Computed values

- MnCo$_6$As$_4$ (space group P$\bar{6}$m2, no. 187): r2SCAN (remark: the magnetic order is undecided) largest atomic moment 4.18 μB, magnetisation 0.63 T, size of the spin polarisation at Fermi level 0.00 %, lead of parallel spins over the best other order 2 meV per magnetic atom
- (010)-oriented Ca$_2$NiWO$_6$ surface (space group P2$_1$/c, no. 14): r2SCAN+U surface energy 1.17 J/m²
- Cu3InTe4 (space group P-4m2): Boltzmann equation in r2SCAN (remark: without scattering by electrons; metallic, and in good metals electrons carry most of the heat; the lattice part leaves out scattering by electrons, so may be too high) ratio of the lattice thermal conductivity in r2SCAN at 300 K in the best direction to that in the worst 1.49, lattice thermal conductivity in r2SCAN at 300 K in the worst direction 5.25 W/(m K), mean lattice thermal conductivity at 300 K by the Boltzmann equation in r2SCAN 6.97 W/(m K)
- CuBS2 (space group I-42d): r2SCAN+rVV10 calculated Kane energy of the transition across the least direct gap 0.00 eV
- AgCuZnGeTe$_4$ (space group I$\bar{4}$, no. 82): HSE06 formation energy -0.28 eV per atom
- orthorhombic CaTa$_2$O$_6$: DD-r2SCANH with spin-orbit coupling excess of the least direct gap over the band gap by DD-r2SCANH 0.00 eV
- LiZrSb (space group P4/nmm, no. 129): r2SCAN+D4 formation energy -0.75 eV per atom
- CuAu-ordered InAlAs$_2$ (space group P$\bar{4}$m2, no. 115): AMSET without the carriers' screening of phonons (r2SCAN's bands fitted to HSE06's, with spin-orbit coupling) Seebeck coefficient with 10¹⁹ electrons per cm³ at 900 K by AMSET -188 μV/K, rate at which polar phonons scatter electrons in the pure crystal at 900 K 37.1 per ps, share of polar phonons in the pure crystal's scattering of electrons at 900 K 93 %, conductivity with 10¹⁹ electrons per cm³ at 900 K by AMSET 355 S/cm